Q: What does r2SCAN+rVV10 give for an unsupported 8-cation-layer HfO2 (011) slab cleaved from the monoclinic P21/c phase (clean surface, 2×1 supercell) (remark: not checked against measurements)?
A: The layer-averaged cation Bader charge (cation layer 1 from the surface, mean of top and bottom) is 2.58 e, the layer-averaged cation Bader charge (cation layer 2 from the surface, mean of top and bottom) is 2.64 e, the layer-averaged cation Bader charge (cation layer 3 from the surface, mean of top and bottom) is 2.65 e and the layer-averaged cation Bader charge (cation layer 4 from the surface, mean of top and bottom) is 2.65 e.

Q: What does r2SCAN+rVV10 give for a free-standing (100) film of 6 cation layers cut from polar orthorhombic (Pca21) ZrO2 (polar axis c, with 2 × (O replaced by NH) on each face per 26 Å² cell) (remark: not checked against measurements)?
A: The layer-averaged cation Bader charge (cation layer 1 from the surface, mean of top and bottom) is 2.52 e, the layer-averaged cation Bader charge (cation layer 2 from the surface, mean of top and bottom) is 2.65 e and the layer-averaged cation Bader charge (cation layer 3 from the surface, mean of top and bottom) is 2.68 e.